First-principles data

At the vdW-DF-cx level, ordered Ge0.5Si0.5O2 (space group C2, No. 5) (under biaxial strain of -3.6% in the (001) plane, other dimensions fixed) shows a conduction-band effective mass of 0.77 m0.
According to PBE+D3(BJ), MgInAlO4 (space group R3m) (+1% uniaxial strain along [1-100]) has a conduction-band effective mass of 0.30 m0.
According to PBE+rVV10L, AgYF2I2 (space group R3m) has a conduction-band effective mass of 0.49 m0.
At the PBE level, MgZn4S4Se (space group R3m, No. 160) (+4.5% [0001] uniaxial strain, lateral dimensions fixed) shows a conduction-band effective mass of 0.16 m0.
At the PBE+D3(BJ) level, 2H-tungsten diselenide (under biaxial strain of -3% in the (0001) plane, other dimensions fixed) shows a conduction-band effective mass of 0.36 m0.
According to PBEsol, HfSn3S8 (space group R-3m, No. 166) has a conduction-band effective mass of 0.42 m0.
At the WC level, rutile-type calcium chloride (external pressure of 1.5 GPa) shows a conduction-band effective mass of 0.87 m0.
At the PBEsol level, hexagonal tungsten trioxide (space group P6/mmm, No. 191) (uniaxial strain ε = +1% along [1-100]) shows a conduction-band effective mass of 0.25 m0. In the lab, unstrained WO3 (P21/c) shows an electron mass of 0.9 m_e (298 K, approximate value).
At the PBEsol level, Ag3Cu2Cl5 (space group C2/m, No. 12) shows a conduction-band effective mass of 0.37 m0.
At the PBEsol level, TiSiO4 (space group Pmma) (remark: doubtful) shows a conduction-band effective mass of 1.30 m0.
According to PBEsol, a sheet of In3Al2GaSe4Te2 (+3% uniaxial strain along a shortest lattice vector, other dimensions held) has a conduction-band effective mass of 0.20 m0.
At the mBJ level, Pb3Zr2O7 (space group I4/mmm, No. 139) (external pressure of 3 GPa) shows a conduction-band effective mass of 0.49 m0.